Calculated properties

Compound; Space group; Method; net magnetic moment μ [Bohr magnetons per atom]
corundum-type Ti2O3; R-3c; DFT-PBEsol; 0.00
Ag₃CdGa₂Te₆; Pm; DFT (r2SCAN); 0.00
Ce₇Ni₂O₁₆; I4₁/amd; r2SCAN+U; 0.00
LiCa7Cu8O16; Cm; hybrid DFT (HSE06); 0.03